Formula	System	Method	Entropy relative to the separated reactants at 298 K and 1 bar [J/(mol K)]	Length of the extra oxygen-boron bond connecting the two reaction partners [Å]	Mayer bond order for the additional inter-reactant O-B bond	q_Hirshfeld (first reactant fragment) [e]
reactant complex of the gas-phase reaction Al(CH3CH(CH3)O)(CH3)2 + B(OH)(OSiH3)2 → Al(OB(OSiH3)2)(CH3)2 + CH3CH(CH3)OH	singlet; second reactant: a molecular model of boron's hydroxyl; surface modeled: silica	ωB97X-D3(BJ)	-219.4	1.53	0.72	0.16